Simulation summary

Compound; System; Theory; Remark; Result
clean Ru(0001); C atom (bonded to 2 H and C, and to 2 Ru of the surface) of intact adsorbed (2,4-dimethylpentadienyl)(ethylcyclopentadienyl)ruthenium, coverage 0.99 per nm²; r2SCAN ΔSCF on r2SCAN+rVV10 geometries; "not checked against measurements; partly dissociated, with a bond stretched by over 18%"; "core-level C 1s binding-energy shift (relative to C bonded to 2 H, C and Ru in gaseous Ru(EtCp)(dmpd), after adding the adsorbate-free surface's work function) 0.35 eV; initial-state part of the C 1s shift (relative to C bonded to 2 H, C and Ru in gaseous Ru(EtCp)(dmpd), after adding the adsorbate-free surface's work function) 2.82 eV; final-state (screening) part of the C 1s shift (relative to C bonded to 2 H, C and Ru in gaseous Ru(EtCp)(dmpd), after adding the adsorbate-free surface's work function) -2.47 eV"
AlCl2I adsorbed on the Al-terminated Al3Ta(110) surface; -; rev-vdW-DF2; this method missed its lab check; "surface binding energy of the adsorbate, E_b (negative if bound) -2.44 eV; formation energy taking Al(s), HCl(g), HI(g) and H2(g) as the reference states -5.34 eV"
gas-phase reaction GeH3(vinyl) → GeH4 + C2H2; -; transition-state theory on PBE0-D3(BJ); not checked against measurements; "log10 of the high-pressure-limit unimolecular rate constant k∞ in s⁻¹ at 200 °C -27.7; log10 of the high-pressure-limit unimolecular rate constant k∞ in s⁻¹ at 300 °C -20.4; log10 of the high-pressure-limit unimolecular rate constant k∞ in s⁻¹ at 400 °C -15.2"
fluorine substituting for oxygen in amorphous In2O3; at an O site originally bonded to In at 2.07 Å, In at 2.08 Å, In at 2.14 Å; DD-PBE0; "a learned potential made the glass; not checked against measurements; one site in one model"; "energy change on filling the oxygen vacancy from ½F2 (charge 0 before and +1 after, Fermi level at the conduction band edge, negative if favourable) -4.82 eV; energy change on filling the oxygen vacancy from ½F2 (charge +2 before and +1 after, Fermi level at the conduction band edge, negative if favourable) -4.29 eV"
clean W(110); "reaction HfCp(NMe2)3 → C11H22HfN3* + H* (by C-H scission; HfCp(NMe2)3 = (cyclopentadienyl)tris(dimethylamido)hafnium) at a full inhibitor layer of 1-hexyne (bound by BuCCH → C6H9* + ½ H2; 5.4 per nm²), less one molecule per cell,, 1.48 nm² cell, gas at 10 Pa"; transition-state theory on optB88-vdW//r2SCAN+rVV10; "not checked against measurements; an unconfirmed saddle; with estimated vibrations"; "Arrhenius activation energy for reaction from the adsorbed state (250 °C) 2.45 eV; decadic logarithm of the rate coefficient in s⁻¹ for reaction out of the adsorbed state at 250 °C -15.4; decadic logarithm of the reaction probability per incident molecule at 250 °C -27.7"
anatase (titania); potassium dopant on a titanium site; r2SCAN; this charge state isn't settled; "shortest K–O bond length, q = +3 2.50 Å; displacement of K from the lattice site in charge state +3 1.38 Å; shortest K–O bond length, q = +2 2.48 Å; displacement of K from the lattice site in charge state +2 1.39 Å; shortest K–O bond length, q = -1 2.35 Å; displacement of K from the lattice site in charge state -1 1.10 Å"
Si–Si bond cleavage by aqueous F⁻ at the (100)-like SiH(OH)-Si edge site of the H-terminated Si10 cage cluster; 3 further explicit waters, etchant at 1 mol/L, associative path; ωB97M-V/C-PCM//B3LYP-D4; this method missed its lab check; "G_rel of the reactant complex (RC) at 25 °C, with the infinitely separated reactants set to zero 19.1 kJ mol⁻¹; G(TS1) − G(separated reactants) for Si–F formation at 25 °C 44.3 kJ mol⁻¹; relative Gibbs energy of intermediate 1 (adduct, 25 °C, separated reactants = 0) 23.2 kJ mol⁻¹; Gibbs free energy of the second intermediate (bond cleaved, new group on the central atom) relative to the separated reactants at 25 °C 23.1 kJ mol⁻¹; ΔG(TS3, H transfer) vs. separated reactants at 25 °C 35.0 kJ mol⁻¹; Gibbs free energy of the product complex relative to the separated reactants at 25 °C -43.7 kJ mol⁻¹"
4H-carborundum; chromium dopant on a silicon site, 4H polytype, charge -1, spin 3/2, on the quasi-cubic site of Si, about Cs symmetry, nucleus: Si with 4 C at 1.85 to 1.89 Å, 3.08 Å from the atom with the most spin, mean of 4 alike; PBEsol on HSE06 geometries; -; Voronoi spin population of the atom 0.027 electrons
Ir(111), with a quarter layer of O in fcc hollows (2×2); C atom (bonded to O and S, and to Ir of the surface) of intact adsorbed COS, coverage 0.98 per nm²; r2SCAN ΔSCF on r2SCAN+rVV10 geometries; "not checked against measurements; at best metastable, as a reacted form is lower"; "carbon 1s binding energy plus the work function of the adsorbate-free surface, relative to the 1s binding energy of carbon bonded to oxygen and sulfur in COS vapor -4.12 eV; initial-state part of the C 1s shift (relative to C bonded to O and S in gaseous COS, after adding the adsorbate-free surface's work function) -0.21 eV; final-state (screening) part of the C 1s shift (relative to C bonded to O and S in gaseous COS, after adding the adsorbate-free surface's work function) -3.91 eV"
clean Ge(100)-p(2×2) surface with asymmetric dimers; "N atom (in F2N; bonded to 2 F, and to Ge of the surface) of reacted NF3 (split into F2N (on Ge) and F (on Ge)), coverage 0.78 per nm²"; r2SCAN+rVV10; other products may be lower; "minimum bond distance r_min(N–F) 1.41 Å; longest N–F bond 1.43 Å; length of the N-Ge bond to the substrate 1.98 Å; height above the topmost non-hydrogen atom of the adsorbate-free surface 1.3 Å"
CH3CH* → CH3* + CH* on Si-terminated Mo3Si(110); -; optB88-vdW//rev-vdW-DF2; the same calculation in rev-vdW-DF2 missed its lab check; activation energy from the adsorbed reactant 1.35 eV
c-elemental silicon; substitutional cobalt atom, charge 0, spin 1/2, about C3v symmetry, nucleus: Si with 1 Co at 2.31 Å and 3 Si at 2.35 Å, 2.31 Å from the atom with the most spin; DD-PBE0 on HSE06 geometries; "not fully relaxed; may be spin-contaminated"; Voronoi spin population of the atom 0.120 electrons